Simulation summary

PET-OMat-S (machine-learned potential) run on Ta3B2 in P4/mbm, (100) surface, 6.2 Å film finished: surface energy = 3.05 J/m^2
PBEsol run on Al4PAs2Sb(010) slab in Cm, 4.1 Å film finished: surface energy = 0.62 J/m^2
PBEsol run on Ti2CN(110) slab in P4/mmm, 4.3 Å film (remark: doubtful: it includes the strain energy of another functional's geometry) finished: surface energy = 1.82 J/m^2
PBE run on HfWN2(11-20) slab in P-6m2, 7.3 Å film (remark: doubtful: it includes the strain energy of another functional's geometry) finished: surface energy = 2.43 J/m^2
EAM (force field) run on fcc Au(111) slab, 9.6 Å film finished: surface energy = 1.20 J/m^2; vs expt.: Au (Fm-3m): mean surface energy = 1.4 J/m² (solid-vapor)
PBE run on tetragonal AgO(001) slab, 9.2 Å film (remark: doubtful: it includes the strain energy of another functional's geometry) finished: surface energy = 0.59 J/m^2
WC run on ordered InP0.2As0.8(11-20) slab in R3m, 8.6 Å film (remark: doubtful: it includes the strain energy of another functional's geometry) finished: surface energy = 0.56 J/m^2
r²SCAN run on Si3C in Imm2, (110) surface, 6.5 Å film finished: surface energy = 1.65 J/m^2